Simulation summary

Calculations on CaLaCo4As4 (P4/mmm) with DFT (PBEsol) yield a compression modulus of 106 GPa.
With DFT (r2SCAN), we obtain for trigonal Th<sub>2</sub>CH<sub>2</sub> (P-3m1, trigonal) a compression modulus of 118 GPa.